Simulation summary

compound & symmetry & method & result \\
\hline
ScZrIrCu & F-43m & DFT (r2SCAN) & Sc 3d PDOS per atom integrated over occupied states 1.9; Sc 3d-band center vs. EF (occupied states) -2.62 eV; Zr 4d PDOS per atom integrated over occupied states 3.1; Zr 4d-band center vs. EF (occupied states) -2.73 eV; Ir 5d PDOS per atom integrated over occupied states 8.0; Ir 5d-band center vs. EF (occupied states) -3.27 eV \\
HfSe & P-6m2 & DFT (r2SCAN) & Hf 5d PDOS per atom integrated over occupied states 3.2; Hf 5d-band center vs. EF (occupied states) -3.49 eV; Se 4p PDOS per atom integrated over occupied states 4.4; Se 4p-band center vs. EF (occupied states) -5.67 eV \\
K₂U₂ZrS₆ & C2/m & r²SCAN+rVV10 & K 3p PDOS per atom integrated over occupied states 6.0; K 3p-band center vs. EF (occupied states) -15.01 eV; U 6d PDOS per atom integrated over occupied states 2.2; U 5f PDOS per atom integrated over occupied states 3.0; U 5f-band center vs. EF (occupied states) -0.79 eV; Zr 4d PDOS per atom integrated over occupied states 2.6 \\
ScHfIrGa & P4mm & DFT (r2SCAN) & Ga 4s PDOS per atom integrated over occupied states 1.2; Ga 4s-band center vs. EF (occupied states) -7.18 eV; Ga 4p PDOS per atom integrated over occupied states 2.4; Ga 4p-band center vs. EF (occupied states) -3.20 eV \\
Nd₂As₄O₉ & P-1 & DFT (r2SCAN) & O 2p PDOS per atom integrated over occupied states 4.9; occupied O 2p band center relative to the valence band maximum -2.98 eV \\
RbAgFe2Br8 & P-3 & r²SCAN+U+rVV10 & Rb 4p PDOS per atom integrated over occupied states 6.0; occupied Rb 4p band center relative to the valence band maximum -9.94 eV; Ag 4d PDOS per atom integrated over occupied states 9.9; occupied Ag 4d band center relative to the valence band maximum -2.12 eV; Fe 3d PDOS per atom integrated over occupied states 6.0; occupied Fe 3d band center relative to the valence band maximum -5.82 eV \\
Sc₂NiGe₃ & Cm & DFT (r2SCAN) & Sc 3d PDOS per atom integrated over occupied states 2.0; Sc 3d-band center vs. EF (occupied states) -2.00 eV; Ni 3d PDOS per atom integrated over occupied states 8.9; Ni 3d-band center vs. EF (occupied states) -2.30 eV; Ge 4s PDOS per atom integrated over occupied states 1.4; Ge 4s-band center vs. EF (occupied states) -9.03 eV \\
Gd(OH)S & P2₁/m & DFT (r2SCAN) & H 1s PDOS per atom integrated over occupied states 0.3; occupied H 1s band center relative to the valence band maximum -6.78 eV; S 3p PDOS per atom integrated over occupied states 4.8; occupied S 3p band center relative to the valence band maximum -1.29 eV \\
CaLaAu₂ & P2₁/m & DFT (r2SCAN) & La 5d PDOS per atom integrated over occupied states 2.5; La 5d-band center vs. EF (occupied states) -2.27 eV; La 4f PDOS per atom integrated over occupied states 0.2; La 4f-band center vs. EF (occupied states) -2.58 eV; Au 5d PDOS per atom integrated over occupied states 9.7; Au 5d-band center vs. EF (occupied states) -4.92 eV \\
K4Ce3PaS8 & R-3m & r²SCAN+rVV10 & K 3p PDOS per atom integrated over occupied states 6.0; K 3p-band center vs. EF (occupied states) -15.34 eV; Ce 5d PDOS per atom integrated over occupied states 1.8; Ce 4f PDOS per atom integrated over occupied states 1.2; Ce 4f-band center vs. EF (occupied states) -0.98 eV; Pa 6d PDOS per atom integrated over occupied states 2.3 \\
rhombohedral potassium iodate & - & DFT (r2SCAN) & K 3p PDOS per atom integrated over occupied states 6.0; occupied K 3p band center relative to the valence band maximum -12.16 eV; I 5p PDOS per atom integrated over occupied states 2.2; occupied I 5p band center relative to the valence band maximum -5.27 eV; O 2p PDOS per atom integrated over occupied states 5.0; occupied O 2p band center relative to the valence band maximum -2.50 eV \\
BaIrV2O8 & P-3 & DFT (r2SCAN) & O 2p PDOS per atom integrated over occupied states 4.8; occupied O 2p band center relative to the valence band maximum -3.81 eV \\
Hf₇SiO₁₆ & P1 & DFT (r2SCAN) & Hf 5d PDOS per atom integrated over occupied states 1.7; occupied Hf 5d band center relative to the valence band maximum -3.39 eV; Si 3p PDOS per atom integrated over occupied states 0.9; occupied Si 3p band center relative to the valence band maximum -4.50 eV; O 2p PDOS per atom integrated over occupied states 5.0; occupied O 2p band center relative to the valence band maximum -2.43 eV \\
NaTcF₅ & C2/c & DFT (r2SCAN) & Tc 4d PDOS per atom integrated over occupied states 4.5; occupied Tc 4d band center relative to the valence band maximum -3.59 eV; F 2p PDOS per atom integrated over occupied states 5.6; occupied F 2p band center relative to the valence band maximum -4.35 eV \\
Sc₅Pd₂In₄ & Pbam & DFT (r2SCAN) & Sc 3d PDOS per atom integrated over occupied states 1.8; Sc 3d-band center vs. EF (occupied states) -1.87 eV; Pd 4d PDOS per atom integrated over occupied states 9.2; Pd 4d-band center vs. EF (occupied states) -3.83 eV; In 5s PDOS per atom integrated over occupied states 1.2; In 5s-band center vs. EF (occupied states) -5.94 eV \\
Ca₆As₂PBr₃ & C2/m & r²SCAN+rVV10 & As 4s PDOS per atom integrated over occupied states 1.8; occupied As 4s band center relative to the valence band maximum -9.04 eV; As 4p PDOS per atom integrated over occupied states 5.0; occupied As 4p band center relative to the valence band maximum -0.84 eV; P 3p PDOS per atom integrated over occupied states 5.0; occupied P 3p band center relative to the valence band maximum -1.00 eV \\